DFT results

Within DFT-HSE06, a neutral As vacancy (site 2 of 2) in Ca8As5S in I-4 (28-atom cell, from the pure elements) (remark: doubtful: it includes the strain energy of another functional's geometry) is found to have an E_form of 1.27 eV.

a (010)-oriented In₄Sn₅ surface in C2/m (4.8-Å-thick slab) was studied in DFT-HSE06 (remark: doubtful: it includes the strain energy of another functional's geometry), where its surface energy σ equals 0.37 J/m2.

Within PBEsol+DMFT, ZrTaNbMoS₈ in Pmm2 is found to have a largest paramagnetic-state d-shell local moment at long times of 0.348 μ_B, a largest instantaneous d-shell magnetic moment of 1.762 μ_B and a quasiparticle mass renormalisation of 1.161.

Within DFT-PBEsol, the (100) surface of TaCo3 in I4/mmm (5.4 Å film) is found to have a surface energy σ of 3.24 J/m2.